Calculated properties

formula	system	theory	remark	result
a-In–Ga–Zn–O with cation ratio In:Ga:Zn = 1:2:1	O atom (neighbours Ga at 1.88 Å (which has 4 O), In at 2.07 Å (4 O), Zn at 2.09 Å (4 O), Ga at 2.11 Å (5 O); 2.47 Å from the defect) at an O vacancy (charge +2; the missing O was bonded to 2 In, 1 Ga and 1 Zn; nearest metals Ga at 2.1 Å, In at 2.3 Å, Zn at 2.6 Å, In at 3.1 Å and Zn at 3.3 Å), spectrum broadened by 1 eV, photon energies calibrated using the experimental ZnO peak	r²SCAN with a full core hole	not checked against measurements; a learned potential made the glass	O K-edge XAS peak cross-section (1st of 3 peaks) 1.21 Mb; O K-edge XANES peak height (absolute cross section, 2nd of 3 peaks) 0.54 Mb; O K-edge XANES peak cross-section (peak 3 of 3) 0.37 Mb
amorphous In-Ga oxide (In:Ga = 3:1)	O atom (of a hydroxyl; neighbours Ga at 2.00 Å (which has 6 O), In at 2.14 Å (6 O); H at 0.979 Å; 0.98 Å from the defect) at interstitial H (charge +1; as a hydroxyl; nearest metals Ga at 2.5 Å, In at 2.5 Å, Ga at 2.7 Å, In at 2.7 Å and Ga at 3.0 Å), 1 eV broadening, energy scale calibrated to ZnO's measured peak	r²SCAN with half a core hole	not checked against measurements; a learned potential made the glass; includes a lasting rearrangement of the glass	oxygen K-shell absorption cross-section σ at the spectrum's only peak 1.94 Mb
a-In–Ga–Zn–O with cation ratio In:Ga:Zn = 2:1:1	O atom (neighbours Ga at 1.86 Å (which has 4 O), Ga at 1.95 Å (5 O), Ga at 1.97 Å (4 O)), defect-free, melt-quenched sample 7, broadened by 1 eV, energy scale aligned to the experimental peak of ZnO	r²SCAN with half a core hole	not checked against measurements; a learned potential made the glass	oxygen K-shell absorption cross-section σ at the spectrum's only peak 1.28 Mb
amorphous gallium zinc oxide with an atomic Ga:Zn ratio of 1:1	O atom (of a hydroxyl; neighbours Ga at 1.98 Å (which has 5 O), Zn at 2.08 Å (5 O), Zn at 2.25 Å (5 O); H at 0.983 Å; 0.98 Å from the defect) at interstitial H (charge +1; as a hydroxyl; nearest metals Zn at 2.5 Å, Ga at 2.5 Å, Zn at 2.5 Å, Zn at 2.6 Å and Ga at 2.8 Å), spectrum broadened by 1 eV, photon energies calibrated using the experimental ZnO peak	r²SCAN with half a core hole	not checked against measurements; a learned potential made the glass; includes a lasting rearrangement of the glass	O K-edge XAS peak cross-section (1st of 3 peaks) 1.09 Mb; O K-edge XANES peak height (absolute cross section, 2nd of 3 peaks) 1.20 Mb; O K-edge XANES peak cross-section (peak 3 of 3) 1.03 Mb
a-In–Ga–Zn–O with cation ratio In:Ga:Zn = 1:4:1	O atom (of a hydroxyl; neighbours Ga at 1.93 Å (which has 4 O), Ga at 1.98 Å (5 O); H at 1.003 Å; 1.0 Å from the defect) at interstitial H (charge +1; as a hydroxyl; nearest metals Ga at 2.3 Å, Ga at 2.4 Å, Ga at 2.7 Å, Ga at 3.0 Å and Ga at 3.0 Å), spectrum broadened by 1 eV, photon energies calibrated using the experimental ZnO peak	r²SCAN with a full core hole	not checked against measurements; a learned potential made the glass	O K-edge XAS peak cross-section (1st of 2 peaks) 1.13 Mb; O K-edge XANES peak height (absolute cross section, 2nd of 2 peaks) 1.26 Mb
a-In–Ga–Zn–O with cation ratio In:Ga:Zn = 1:3:6	O atom (neighbours Zn at 1.96 Å (which has 4 O), Zn at 1.97 Å (4 O), Ga at 2.01 Å (5 O), In at 2.13 Å (5 O)), defect-free, melt-quenched sample 5, broadened by 1 eV, energy scale aligned to the experimental peak of ZnO	r²SCAN with half a core hole	not checked against measurements; a learned potential made the glass	O K-edge XAS peak cross-section (1st of 4 peaks) 1.12 Mb; O K-edge XANES peak height (absolute cross section, 2nd of 4 peaks) 0.86 Mb; O K-edge XANES peak cross-section (peak 3 of 4) 0.75 Mb; O K-edge XAS peak cross-section (peak 4 of 4) 0.49 Mb
a-In–Ga–Zn–O with cation ratio In:Ga:Zn = 3:1:1	O atom (of a hydroxyl; neighbours Zn at 2.02 Å (which has 4 O), In at 2.19 Å (6 O), In at 2.35 Å (6 O); H at 0.990 Å; 0.99 Å from the defect) at interstitial H (charge +1; as a hydroxyl; nearest metals Zn at 2.3 Å, In at 2.6 Å, In at 2.6 Å, In at 2.6 Å and In at 3.0 Å), spectrum broadened by 1 eV, photon energies calibrated using the experimental ZnO peak	r²SCAN with half a core hole	not checked against measurements; a learned potential made the glass; the structure isn't a minimum in HSE06; includes a lasting rearrangement of the glass	O K-edge XAS peak cross-section (1st of 2 peaks) 0.99 Mb; O K-edge XANES peak height (absolute cross section, 2nd of 2 peaks) 1.24 Mb
amorphous In-Ga oxide (In:Ga = 1:5)	O atom (neighbours Ga at 1.86 Å (which has 4 O), Ga at 1.92 Å (5 O), In at 2.12 Å (5 O); 3.59 Å from the defect) at an O vacancy (charge 0; the missing O was bonded to 1 In and 2 Ga; nearest metals Ga at 1.5 Å, In at 1.8 Å, Ga at 2.3 Å, Ga at 3.2 Å and Ga at 3.4 Å), 1 eV broadening, energy scale calibrated to ZnO's measured peak	r²SCAN with a full core hole	not checked against measurements; a learned potential made the glass	O K-edge XAS peak cross-section (1st of 3 peaks) 0.92 Mb; O K-edge XANES peak height (absolute cross section, 2nd of 3 peaks) 0.97 Mb; O K-edge XANES peak cross-section (peak 3 of 3) 0.47 Mb
a-In–Ga–Zn–O with cation ratio In:Ga:Zn = 2:1:2	O atom (neighbours Ga at 1.83 Å (which has 4 O), Zn at 1.98 Å (4 O), In at 2.25 Å (5 O)), defect-free, melt-quenched sample 7, broadened by 1 eV, energy scale aligned to the experimental peak of ZnO	r²SCAN with half a core hole	not checked against measurements; a learned potential made the glass	O K-edge XAS peak cross-section (1st of 3 peaks) 0.89 Mb; O K-edge XANES peak height (absolute cross section, 2nd of 3 peaks) 1.28 Mb; O K-edge XANES peak cross-section (peak 3 of 3) 0.58 Mb
amorphous gallium zinc oxide with an atomic Ga:Zn ratio of 5:1	O atom (neighbours Ga at 1.85 Å (which has 4 O), Ga at 1.92 Å (4 O), Ga at 1.99 Å (4 O); 2.22 Å from the defect) at an O vacancy (charge +2; the missing O was bonded to 4 Ga; nearest metals Ga at 1.9 Å, Ga at 2.1 Å, Ga at 2.2 Å, Ga at 2.4 Å and Ga at 3.6 Å), spectrum broadened by 1 eV, photon energies calibrated using the experimental ZnO peak	r²SCAN with half a core hole	not checked against measurements; a learned potential made the glass	O K-edge XAS peak cross-section (1st of 2 peaks) 1.36 Mb; O K-edge XANES peak height (absolute cross section, 2nd of 2 peaks) 0.97 Mb
a-In–Ga–Zn–O with cation ratio In:Ga:Zn = 4:1:1	O atom (neighbours Zn at 2.02 Å (which has 4 O), In at 2.16 Å (5 O), In at 2.16 Å (6 O), In at 2.39 Å (7 O)), defect-free, melt-quenched sample 6, broadened by 1 eV, energy scale aligned to the experimental peak of ZnO	r²SCAN with half a core hole	not checked against measurements; a learned potential made the glass	O K-edge XAS peak cross-section (1st of 2 peaks) 0.99 Mb; O K-edge XANES peak height (absolute cross section, 2nd of 2 peaks) 1.15 Mb
low-density amorphous structure of InGaZnO4 at 5.24 grams per cubic centimetre	O atom (neighbours Ga at 1.91 Å (which has 4 O), In at 2.18 Å (5 O), In at 2.22 Å (6 O), In at 2.23 Å (6 O)), defect-free, melt-quenched sample 8, broadened by 1 eV, energy scale aligned to the experimental peak of ZnO	r²SCAN with half a core hole	not checked against measurements; a learned potential made the glass	O K-edge XAS peak cross-section (1st of 2 peaks) 0.97 Mb; O K-edge XANES peak height (absolute cross section, 2nd of 2 peaks) 1.21 Mb
amorphous gallium zinc oxide with an atomic Ga:Zn ratio of 2:1	O atom (neighbours Ga at 1.79 Å (which has 4 O), Ga at 1.88 Å (4 O), Zn at 1.94 Å (4 O)), defect-free, melt-quenched sample 8, broadened by 1 eV, energy scale aligned to the experimental peak of ZnO	r²SCAN with half a core hole	not checked against measurements; a learned potential made the glass	O K-edge XAS peak cross-section (1st of 2 peaks) 1.47 Mb; O K-edge XANES peak height (absolute cross section, 2nd of 2 peaks) 0.99 Mb
amorphous In-Ga-Zn oxide (In:Ga:Zn = 1:3:2)	O atom (neighbours Ga at 1.85 Å (which has 4 O), Ga at 1.90 Å (4 O), Zn at 1.92 Å (4 O); 2.28 Å from the defect) at an O vacancy (charge 0; the missing O was bonded to 1 In, 1 Ga and 2 Zn; nearest metals In at 1.5 Å, Zn at 1.8 Å, Ga at 2.0 Å, Zn at 2.5 Å and Ga at 3.6 Å), 1 eV broadening, energy scale calibrated to ZnO's measured peak	LAK with a full core hole on r²SCAN geometries	not checked against measurements; a learned potential made the glass	O K-edge XAS peak cross-section (1st of 3 peaks) 0.99 Mb; O K-edge XANES peak height (absolute cross section, 2nd of 3 peaks) 0.96 Mb; O K-edge XANES peak cross-section (peak 3 of 3) 0.58 Mb
a-In–Ga–Zn–O with cation ratio In:Ga:Zn = 3:2:1	O atom (neighbours Ga at 1.83 Å (which has 4 O), Zn at 2.00 Å (5 O), In at 2.38 Å (6 O), In at 2.38 Å (5 O); 2.33 Å from the defect) at an O vacancy (charge +2; the missing O was bonded to 1 In, 1 Ga and 2 Zn; nearest metals Ga at 2.3 Å, Zn at 2.3 Å, Zn at 2.5 Å, In at 2.6 Å and Zn at 3.1 Å), spectrum broadened by 1 eV, photon energies calibrated using the experimental ZnO peak	LAK with a full core hole on r²SCAN geometries	not checked against measurements; a learned potential made the glass	O K-edge XAS peak cross-section (1st of 3 peaks) 1.15 Mb; O K-edge XANES peak height (absolute cross section, 2nd of 3 peaks) 0.63 Mb; O K-edge XANES peak cross-section (peak 3 of 3) 0.39 Mb
a-In–Ga–Zn–O with cation ratio In:Ga:Zn = 2:2:1	mean spectrum of 8 random O atoms, defect-free, melt-quenched sample 6, broadened by 1 eV, energy scale aligned to the experimental peak of ZnO	LAK with a full core hole on r²SCAN geometries	not checked against measurements; a learned potential made the glass	oxygen K-shell absorption cross-section σ at the spectrum's only peak 0.91 Mb
amorphous indium gallium oxide with an atomic In:Ga ratio of 1:1	O atom (neighbours Ga at 1.84 Å (which has 4 O), Ga at 1.88 Å (3 O), In at 2.17 Å (6 O); 2.49 Å from the defect) at an O vacancy (charge 0; the missing O was bonded to 1 In and 2 Ga; nearest metals Ga at 1.5 Å, In at 1.6 Å, Ga at 2.6 Å, Ga at 3.3 Å and In at 3.4 Å), spectrum broadened by 1 eV, photon energies calibrated using the experimental ZnO peak	LAK with a full core hole on r²SCAN geometries	not checked against measurements; a learned potential made the glass	O K-edge XAS peak cross-section (1st of 2 peaks) 0.86 Mb; O K-edge XANES peak height (absolute cross section, 2nd of 2 peaks) 0.87 Mb
amorphous indium zinc oxide with an atomic In:Zn ratio of 1:1	O atom (neighbours Zn at 1.93 Å (which has 4 O), Zn at 1.95 Å (4 O), Zn at 1.98 Å (4 O), In at 2.29 Å (6 O)), defect-free, melt-quenched sample 5, broadened by 1 eV, energy scale aligned to the experimental peak of ZnO	r²SCAN with half a core hole	not checked against measurements; a learned potential made the glass	O K-edge XAS peak cross-section (1st of 4 peaks) 0.89 Mb; O K-edge XANES peak height (absolute cross section, 2nd of 4 peaks) 1.15 Mb; O K-edge XANES peak cross-section (peak 3 of 4) 0.73 Mb; O K-edge XAS peak cross-section (peak 4 of 4) 0.52 Mb
a-In–Ga–Zn–O with cation ratio In:Ga:Zn = 10:1:1	O atom (neighbours In at 2.16 Å (which has 6 O), In at 2.16 Å (6 O), In at 2.18 Å (6 O), In at 2.19 Å (5 O); 3.65 Å from the defect) at an O vacancy (charge +2; the missing O was bonded to 2 In and 1 Ga; nearest metals Ga at 2.1 Å, In at 2.4 Å, In at 2.4 Å, Zn at 2.9 Å and In at 3.5 Å), spectrum broadened by 1 eV, photon energies calibrated using the experimental ZnO peak	r²SCAN with half a core hole	not checked against measurements; a learned potential made the glass	O K-edge XAS peak cross-section (1st of 2 peaks) 1.04 Mb; O K-edge XANES peak height (absolute cross section, 2nd of 2 peaks) 1.03 Mb
amorphous indium zinc oxide with an atomic In:Zn ratio of 1:5	O atom (neighbours Zn at 2.02 Å (which has 4 O), Zn at 2.06 Å (4 O), Zn at 2.07 Å (4 O), Zn at 2.11 Å (4 O), Zn at 2.16 Å (5 O)), defect-free, melt-quenched sample 5, broadened by 1 eV, energy scale aligned to the experimental peak of ZnO	LAK with a full core hole on r²SCAN geometries	not checked against measurements; a learned potential made the glass	O K-edge XAS peak cross-section (1st of 2 peaks) 1.33 Mb; O K-edge XANES peak height (absolute cross section, 2nd of 2 peaks) 0.39 Mb
amorphous gallium zinc oxide with an atomic Ga:Zn ratio of 1:5	O atom (of a hydroxyl; neighbours Zn at 2.06 Å (which has 4 O), Zn at 2.14 Å (5 O), Ga at 2.15 Å (5 O); H at 0.970 Å; 0.97 Å from the defect) at interstitial H (charge +1; as a hydroxyl; nearest metals Zn at 2.5 Å, Zn at 2.5 Å, Ga at 2.7 Å, Zn at 2.9 Å and Zn at 3.3 Å), spectrum broadened by 1 eV, photon energies calibrated using the experimental ZnO peak	LAK with a full core hole on r²SCAN geometries	not checked against measurements; a learned potential made the glass	O K-edge XAS peak cross-section (1st of 2 peaks) 1.27 Mb; O K-edge XANES peak height (absolute cross section, 2nd of 2 peaks) 0.79 Mb
amorphous indium gallium oxide with an atomic In:Ga ratio of 2:1	O atom (neighbours Ga at 1.84 Å (which has 5 O), In at 2.10 Å (5 O), In at 2.52 Å (7 O), In at 2.57 Å (6 O)), defect-free, melt-quenched sample 4, broadened by 1 eV, energy scale aligned to the experimental peak of ZnO	LAK with a full core hole on r²SCAN geometries	not checked against measurements; a learned potential made the glass	O K-edge XAS peak cross-section (1st of 4 peaks) 1.06 Mb; O K-edge XANES peak height (absolute cross section, 2nd of 4 peaks) 0.86 Mb; O K-edge XANES peak cross-section (peak 3 of 4) 0.52 Mb; O K-edge XAS peak cross-section (peak 4 of 4) 0.37 Mb
amorphous Ga2O3	O atom (neighbours Ga at 1.76 Å (which has 4 O), Ga at 1.83 Å (5 O)), defect-free, melt-quenched sample 5, broadened by 1 eV, energy scale aligned to the experimental peak of ZnO	LAK with a full core hole on r²SCAN geometries	not checked against measurements; a learned potential made the glass	O K-edge XAS peak cross-section (1st of 5 peaks) 0.89 Mb; O K-edge XANES peak height (absolute cross section, 2nd of 5 peaks) 0.67 Mb; O K-edge XANES peak cross-section (peak 3 of 5) 0.47 Mb; O K-edge XAS peak cross-section (peak 4 of 5) 0.39 Mb; O K-edge XAS peak cross-section (peak 5 of 5) 0.38 Mb
amorphous In-Zn oxide (In:Zn = 1:2)	O atom (of a hydroxyl; neighbours Zn at 2.02 Å (which has 4 O), In at 2.15 Å (6 O), In at 2.26 Å (6 O); H at 1.003 Å; 1.0 Å from the defect) at interstitial H (charge +1; as a hydroxyl; nearest metals Zn at 2.2 Å, Zn at 2.5 Å, In at 2.6 Å, In at 2.6 Å and In at 2.8 Å), 1 eV broadening, energy scale calibrated to ZnO's measured peak	LAK with a full core hole on r²SCAN geometries	not checked against measurements; a learned potential made the glass	O K-edge XAS peak cross-section (1st of 2 peaks) 0.69 Mb; O K-edge XANES peak height (absolute cross section, 2nd of 2 peaks) 1.48 Mb